DFT results

Crystal, Space group, System, Method, Computed energy gap [eV]
PbSn2ZnS4, No. 8, (100) plane strained biaxially by +3%, PBEsol, 0.78
PdNiGe, No. 129, -, HSE12s+SOC, 0.00